Simulation summary

Compound, Space group, Method, Remark, Result
rhombohedral MgCd2ZnO4, R3m, DFT (PBEsol), doubtful: the gap is so narrow that the bands may be crossed or inverted, computed band gap 0.14 eV
tetragonal In2GaPAs2, I-4m2, DFT (PBEsol), without LO-TO splitting, highest zone-center phonon frequency 312 cm⁻¹